{"formula": "CaPdSi", "sg": "Pnma, #62", "xc": "DFT-PBE", "formation energy [eV/atom]": -0.74}
{"formula": "CaCoRuAs2", "sg": "I-4m2, #119", "xc": "DFT-r2SCAN", "formation energy [eV/atom]": -0.63}
{"formula": "NbSCl", "sg": "P63mc, #186", "xc": "r²SCAN+rVV10", "formation energy [eV/atom]": -1.46}
{"formula": "Lu2S", "sg": "R-3m, #166", "xc": "DFT-r2SCAN", "formation energy [eV/atom]": -1.34}
{"formula": "Sr2NbO3N", "sg": "Immm, #71", "xc": "DFT-HSE06", "formation energy [eV/atom]": -2.46}
{"formula": "MgNiZnSn", "sg": "F-43m, #216", "xc": "DFT-r2SCAN", "formation energy [eV/atom]": 0.04}
{"formula": "SrS4O13", "sg": "C2/c, #15", "xc": "r²SCAN+rVV10", "formation energy [eV/atom]": -1.62}
{"formula": "RbTl2BO3", "sg": "P213", "xc": "r²SCAN+rVV10", "formation energy [eV/atom]": -1.69}
{"formula": "K2Sn2O3", "sg": "I213", "xc": "r²SCAN+rVV10", "formation energy [eV/atom]": -1.64}
{"formula": "Ca2TiSnO6", "sg": "R3, #146", "xc": "DFT-r2SCAN", "formation energy [eV/atom]": -2.94}
{"formula": "Ta3PTe3", "sg": "P63/m, #176", "xc": "DFT-r2SCAN", "formation energy [eV/atom]": -0.54}
{"formula": "rhombohedral double perovskite La2NiMnO6", "xc": "r²SCAN+U", "formation energy [eV/atom]": -2.84}